Simulation summary

We ran LDA on the (100) face of tetragonal Mg₂SiSnSr (No. 107) (4.6 Å film) and found that its specific surface energy is 0.97 J m⁻².
When the (11-20) face of hexagonal CuInSc (No. 194) (9.0 Å film) is calculated with r2SCAN, the specific surface energy is 1.43 J m⁻².